DFT results

Crystal	Space group	Case	expt.	Theory	Work function [eV]
(10-10)-oriented AuInY surface	No. 189	top layer AuInY, then In	-	r2SCAN	3.98
(0001)-oriented Al3CZr5 surface	No. 193	top layer a half layer of Zr2C, then Zr3Al3	-	r2SCAN	3.46
(100)-oriented Fe3Ga3Mn2 surface	No. 47	top layer FeGa3, then Mn2Fe2	-	r2SCAN	4.54
(0001)-oriented InPtY surface	No. 189	top layer Y3Pt, then Pt2In3	-	r2SCAN	3.07
(001)-oriented IrMoTa6 surface	No. 139	top layer a half layer of MoIr, then 2 Ta	-	r2SCAN	3.97
(101)-oriented H2PdZr2 surface	No. 139	top layer a half layer of Pd, then H	-	r2SCAN	3.91
(110)-oriented Cu2MgSnTe4 surface	No. 82	top layer Te, then CuMg	-	r2SCAN+rVV10	5.26
(20-1)-oriented CuHgInTe3 surface	No. 8	top layer Te, then Cu	-	r2SCAN+rVV10	4.33
(11-1)-oriented Ca2InPd2 surface	No. 15	top layer In, then Ca	-	r2SCAN	3.27
TiIrPtAl	I-4m2	(101) surface, ending in Ti over Ir	-	r2SCAN	3.00
(0001)-oriented As2Er2Ni surface	No. 194	top layer Er, then As	-	r2SCAN	3.99
(110)-oriented Ca7In3O2 surface	No. 65	top layer a half layer of Ca, then CaO, Ca and In	-	r2SCAN	2.66
(100)-oriented B6Co21Nb2 surface	No. 225	top layer 4 Co, then 4 Co and B	-	r2SCAN	4.65
(10-11)-oriented Ca2GaZn6 surface	No. 164	top layer Ca, then Zn	-	r2SCAN	2.62
(001)-oriented FeGe3La surface	No. 107	top layer Ge, then La	-	r2SCAN	4.34
(10-11)-oriented CN3O3Sc8 surface	No. 166	top layer a half layer of O2N, then 4 Sc	-	r2SCAN	4.46
(111)-oriented Heusler Au2HfIn surface	-	top layer a half layer of In, then Au	-	r2SCAN	4.66
(0001)-oriented AgBa6Pd surface	No. 163	top layer Ag, then 3 Ba	-	r2SCAN	3.05
(110)-oriented AgCuGeTe4Zn surface	No. 82	top layer a half layer of Te, then ZnGe	-	r2SCAN+rVV10	5.01
(001)-oriented CHoRu2Si surface	No. 63	top layer HoSi, then Ru	-	r2SCAN	3.36
(011)-oriented CdPt2Sr2 surface	No. 71	top layer Pt, then Sr	-	r2SCAN	2.87
paramontroseite VO2	Pnma	(101) surface, ending in O over VO	VO2 (P21/c): work function 4.81 eV	r2SCAN	6.04
(110)-oriented CRh3Sm surface	No. 221	top layer a half layer of Rh, then SmRhC	-	r2SCAN	3.67
(011)-oriented Ca2CuInRh surface	No. 44	top layer Cu, then Ca	-	r2SCAN	3.05